DFT results

aqueous conversion of [Fe(C6H5N3)(H2O)5]³⁺ (octahedral, sextet, ligand bound by 1 ring N, protonated at ring N) to [Fe(C6H6N3)(OH)(H2O)4]³⁺ (octahedral, sextet, ligand bound by 1 ring N, protonated at ring N ×2), balanced by liquid water; ligand, in any protonation state: benzotriazole / ωB97M-V/SMD//B3LYP-D4 with no outer waters (remark: not checked against measurements) / standard Gibbs energy change at 25 °C 33.2 kJ/mol
aqueous conversion of [FeF3(OH)(H2O)2]⁻ (distorted octahedral, sextet) to [FeF3(OH)(H2O)]⁻ (trigonal bipyramidal, sextet), balanced with H2O(l) / r2SCAN-D4/SMD//B3LYP-D4 with no outer waters (remark: not checked against measurements) / standard Gibbs energy change at 25 °C -7.4 kJ/mol
aqueous conversion of [Ni(C2H4NO2)2(H2O)2] (octahedral, triplet, ligand bound by 2 amine N and 2 carboxyl O) to [Ni(C2H4NO2)2] (square planar, singlet, ligand bound by 2 amine N and 2 carboxyl O), balanced by liquid water; ligand, in any protonation state: glycinate / LC-ωPBE-D3(BJ)/SMD//B3LYP-D4 with no outer waters (remark: not checked against measurements) / standard Gibbs energy change at 25 °C 14.3 kJ/mol
aqueous conversion of [CeCl(H2O)7]³⁺ (square antiprismatic, singlet) to [CeCl(H2O)8]³⁺ (tricapped trigonal prismatic, singlet), balanced with H2O(l) / LC-ωPBE-D3(BJ)/SMD//B3LYP-D4 with no outer waters (remark: not checked against measurements) / standard Gibbs energy change at 25 °C 5.7 kJ/mol
the aqueous conversion of [Cu(NO3)(H2O)5]⁺ (octahedral, doublet, ligand bound by 1 O) to [Cu(NO3)(H2O)3]⁺ (square pyramidal, doublet, ligand bound by 2 O), balanced by liquid water; ligand, in any protonation state: nitrate / r2SCAN-D4/SMD//B3LYP-D4 with no outer waters (remark: not checked against measurements) / standard Gibbs energy change at 25 °C 6.3 kJ/mol
the aqueous conversion of [Ce(OH)4(H2O)2] (octahedral, singlet) to [Ce(OH)4(H2O)3] (pentagonal bipyramidal, singlet), balanced by liquid water / ωB97M-V/SMD//B3LYP-D4 with 12 explicit outer waters and a learned potential's vibrations (remark: not checked against measurements; unsure by about 10 kJ/mol) / standard Gibbs energy change at 25 °C 3.0 kJ/mol
aqueous conversion of [TiOF(H2O)4]⁺ (distorted octahedral, singlet) to [TiF(OH)2(H2O)3]⁺ (octahedral, singlet), balanced with H2O(l) / r2SCAN-D4/SMD//B3LYP-D4 with no outer waters (remark: not checked against measurements) / standard Gibbs energy change at 25 °C -15.1 kJ/mol
aqueous conversion of [MoF(OH)4(H2O)]⁻ (distorted octahedral, triplet) to [MoF(OH)4]⁻ (trigonal bipyramidal, triplet), balanced with H2O(l) / r2SCAN-D4/SMD//B3LYP-D4 with no outer waters (remark: not checked against measurements) / standard Gibbs energy change at 25 °C -11.9 kJ/mol
aqueous conversion of [CuI(H2O)3] (distorted tetrahedral, singlet) to [CuI(H2O)2] (trigonal planar, singlet), balanced with H2O(l) / LC-ωPBE-D3(BJ)/SMD//B3LYP-D4 with no outer waters (remark: not checked against measurements) / standard Gibbs energy change at 25 °C -9.8 kJ/mol
aqueous conversion of [In(CH2N5)(CH3N5)(OH)(H2O)3]⁺ (octahedral, singlet, ligand bound by 2 ring N, protonated at ring N) to [In(CH3N5)2(OH)2(H2O)]⁺ (trigonal bipyramidal, singlet, ligand bound by 2 ring N, protonated at ring N ×2), balanced by liquid water; ligand, in any protonation state: 5-aminotetrazolate / PBE0-D3(BJ)/SMD//B3LYP-D4 with no outer waters (remark: not checked against measurements) / standard Gibbs energy change at 25 °C 4.1 kJ/mol
aqueous conversion of [Fe(C2H3O2)(H2O)5]⁺ (octahedral, quintet, ligand bound by 1 carboxyl O) to [Fe(C2H3O2)(H2O)4]⁺ (octahedral, quintet, ligand bound by 2 carboxyl O), balanced by liquid water; ligand, in any protonation state: acetate / r2SCAN-D4/SMD//B3LYP-D4 with no outer waters (remark: not checked against measurements) / standard Gibbs energy change at 25 °C 2.2 kJ/mol
aqueous conversion of [La(OH)3(H2O)4] (roughly pentagonal bipyramidal, singlet) to [La(OH)3(H2O)] (tetrahedral, singlet), balanced with H2O(l) / r2SCAN-D4/SMD//B3LYP-D4 with no outer waters (remark: not checked against measurements) / standard Gibbs energy change at 25 °C -9.0 kJ/mol
aqueous conversion of [Hg(C2H5NO2)(OH)]⁺ (distorted T-shaped, singlet, ligand bound by 1 amine N and 1 carboxyl O, protonated at carboxyl O) to [Hg(C2H5NO2)(OH)(H2O)]⁺ (T-shaped, singlet, ligand bound by 1 carboxyl O, protonated at amine N), balanced by liquid water; ligand, in any protonation state: glycinate / PBE0-D3(BJ)/SMD//B3LYP-D4 with no outer waters (remark: not checked against measurements) / standard Gibbs energy change at 25 °C 12.4 kJ/mol
aqueous conversion of [Y(NH3)(OH)(H2O)6]²⁺ (dodecahedral, singlet) to [Y(NH3)(OH)(H2O)6]²⁺ (square antiprismatic, singlet) / ωB97M-V/SMD//B3LYP-D4 with 12 explicit outer waters and a learned potential's vibrations (remark: not checked against measurements; unsure by about 10 kJ/mol) / standard Gibbs energy change at 25 °C 8.0 kJ/mol
the aqueous conversion of [Sn(C6H4O2)(H2O)2] (distorted seesaw, singlet, ligand bound by 2 phenolic O) to [Sn(C6H4O2)] (bent, singlet, ligand bound by 2 phenolic O), balanced by liquid water; ligand, in any protonation state: catecholate / PBE0-D3(BJ)/SMD//B3LYP-D4 with no outer waters (remark: not checked against measurements) / standard Gibbs energy change at 25 °C 6.5 kJ/mol
the aqueous conversion of [Al(C6H4O2)(OH)(H2O)3] (octahedral, singlet, ligand bound by 2 phenolic O) to [Al(C6H4O2)(OH)(H2O)2] (trigonal bipyramidal, singlet, ligand bound by 2 phenolic O), balanced by liquid water; ligand, in any protonation state: catecholate / ωB97M-V/SMD//B3LYP-D4 with no outer waters (remark: not checked against measurements) / standard Gibbs energy change at 25 °C -1.5 kJ/mol
aqueous conversion of [Co(C2O4)2(H2O)2]²⁻ (octahedral, quartet, ligand bound by 4 carboxyl O) to [Co(C2O4)2(H2O)3]²⁻ (octahedral, quartet, ligand bound by 3 carboxyl O), balanced by liquid water; ligand, in any protonation state: oxalate / PBE0-D3(BJ)/SMD//B3LYP-D4 with no outer waters (remark: not checked against measurements) / standard Gibbs energy change at 25 °C 27.1 kJ/mol
aqueous conversion of [Fe(C2H6NO)(H2O)4]²⁺ (octahedral, sextet, ligand bound by 1 alcohol O and 1 amine N) to [Fe(C2H7NO)(OH)(H2O)4]²⁺ (octahedral, sextet, ligand bound by 1 alcohol O, protonated at amine N), balanced by liquid water; ligand, in any protonation state: ethanolamine / LC-ωPBE-D3(BJ)/SMD//B3LYP-D4 with no outer waters (remark: not checked against measurements) / standard Gibbs energy change at 25 °C 4.1 kJ/mol
aqueous conversion of [FeCl3(OH)]⁻ (tetrahedral, sextet) to [FeCl3(OH)(H2O)]⁻ (trigonal bipyramidal, sextet), balanced with H2O(l) / PBE0-D3(BJ)/SMD//B3LYP-D4 with no outer waters (remark: not checked against measurements) / standard Gibbs energy change at 25 °C 22.8 kJ/mol
aqueous conversion of [MoO2(H2PO4)(OH)(H2O)2] (distorted octahedral, singlet, ligand bound by 1 phosphoryl O, protonated at phosphoryl O ×2) to [MoO2(H2PO4)(OH)(H2O)] (octahedral, singlet, ligand bound by 2 phosphoryl O, protonated at phosphoryl O ×2), balanced by liquid water; ligand, in any protonation state: phosphate / LC-ωPBE-D3(BJ)/SMD//B3LYP-D4 with no outer waters (remark: not checked against measurements) / standard Gibbs energy change at 25 °C 1.2 kJ/mol
aqueous conversion of [WO(C4H4O6)(OH)2(H2O)] (distorted octahedral, singlet, ligand bound by 1 alcohol O and 1 carboxyl O, protonated at alcohol O and carboxyl O) to [WO(C4H4O6)(OH)2] (octahedral, singlet, ligand bound by 1 alcohol O, 1 alcohol OH and 1 carboxyl O, protonated at carboxyl O and coordinated alcohol O), balanced by liquid water; ligand, in any protonation state: L-tartrate / LC-ωPBE-D3(BJ)/SMD//B3LYP-D4 with no outer waters (remark: not checked against measurements) / standard Gibbs energy change at 25 °C 5.2 kJ/mol
aqueous conversion of [Zr(C2H3O2)(OH)3(H2O)2] (distorted octahedral, singlet, ligand bound by 1 carboxyl O) to [Zr(C2H3O2)(OH)3(H2O)] (octahedral, singlet, ligand bound by 2 carboxyl O), balanced by liquid water; ligand, in any protonation state: acetate / PBE0-D3(BJ)/SMD//B3LYP-D4 with no outer waters (remark: not checked against measurements) / standard Gibbs energy change at 25 °C 4.0 kJ/mol
the aqueous conversion of [WO3(OH)]⁻ (tetrahedral, singlet) to [WO2(OH)3]⁻ (trigonal bipyramidal, singlet), balanced by liquid water / r2SCAN-D4/SMD//B3LYP-D4 with no outer waters (remark: not checked against measurements) / standard Gibbs energy change at 25 °C 16.5 kJ/mol
aqueous conversion of H2P2O7²⁻ (singlet, protonated at phosphoryl O ×2) to H2P2O7²⁻ (singlet, closed by a hydrogen bond from an acidic OH to another of its oxygens, protonated at phosphoryl O ×2), ligand, in any protonation state: pyrophosphate / LC-ωPBE-D3(BJ)/SMD//B3LYP-D4 with no outer waters (remark: not checked against measurements) / standard Gibbs energy change at 25 °C -12.5 kJ/mol
aqueous conversion of [Ge(HPO4)(OH)3]⁻ (tetrahedral, singlet, ligand bound by 1 phosphoryl O, protonated at phosphoryl O) to [Ge(H2PO4)(OH)4]⁻ (trigonal bipyramidal, singlet, ligand bound by 1 phosphoryl O, protonated at phosphoryl O ×2), balanced by liquid water; ligand, in any protonation state: phosphate / LC-ωPBE-D3(BJ)/SMD//B3LYP-D4 with no outer waters (remark: not checked against measurements) / standard Gibbs energy change at 25 °C 7.8 kJ/mol
aqueous conversion of [Mg(SO4)(H2O)5] (octahedral, singlet, ligand bound by 1 sulfuryl O) to [Mg(SO4)(H2O)4] (trigonal bipyramidal, singlet, ligand bound by 1 sulfuryl O), balanced by liquid water; ligand, in any protonation state: sulfate / LC-ωPBE-D3(BJ)/SMD//B3LYP-D4 with no outer waters (remark: not checked against measurements) / standard Gibbs energy change at 25 °C 14.2 kJ/mol
the aqueous conversion of [Co(OH)(H2O)5]⁺ (octahedral, quartet) to [Co(OH)(H2O)3]⁺ (tetrahedral, quartet), balanced by liquid water / ωB97M-V/SMD//B3LYP-D4 with no outer waters (remark: not checked against measurements) / standard Gibbs energy change at 25 °C 16.6 kJ/mol
the aqueous conversion of [MoO2F(OH)3]³⁻ (distorted octahedral, doublet) to [MoO3F(OH)]³⁻ (trigonal bipyramidal, doublet), balanced by liquid water / PBE0-D3(BJ)/SMD//B3LYP-D4 with no outer waters (remark: not checked against measurements) / standard Gibbs energy change at 25 °C 12.8 kJ/mol
aqueous conversion of [In(C3H2O4)(H2O)4]⁺ (octahedral, singlet, ligand bound by 2 carboxyl O) to [In(C3H3O4)(OH)(H2O)4]⁺ (octahedral, singlet, ligand bound by 1 carboxyl O, protonated at carboxyl O), balanced by liquid water; ligand, in any protonation state: malonate / r2SCAN-D4/SMD//B3LYP-D4 with no outer waters (remark: not checked against measurements) / standard Gibbs energy change at 25 °C 10.9 kJ/mol
aqueous conversion of [Cu(NCS)(H2O)3] (distorted tetrahedral, singlet, ligand bound by 1 N) to [Cu(NCS)(H2O)2] (T-shaped, singlet, ligand bound by 1 N), balanced by liquid water; ligand, in any protonation state: thiocyanate / ωB97M-V/SMD//B3LYP-D4 with no outer waters (remark: not checked against measurements) / standard Gibbs energy change at 25 °C -10.2 kJ/mol
aqueous conversion of [YF4(OH)(H2O)2]²⁻ (pentagonal bipyramidal, singlet) to [YF4(OH)(H2O)]²⁻ (octahedral, singlet), balanced with H2O(l) / r2SCAN-D4/SMD//B3LYP-D4 with no outer waters (remark: not checked against measurements) / standard Gibbs energy change at 25 °C -8.9 kJ/mol
aqueous conversion of [Ag(C2H3O2)(H2O)2] (distorted T-shaped, singlet, ligand bound by 1 carboxyl O) to [Ag(C2H3O2)(H2O)] (linear, singlet, ligand bound by 1 carboxyl O), balanced by liquid water; ligand, in any protonation state: acetate / LC-ωPBE-D3(BJ)/SMD//B3LYP-D4 with no outer waters (remark: not checked against measurements) / standard Gibbs energy change at 25 °C -10.4 kJ/mol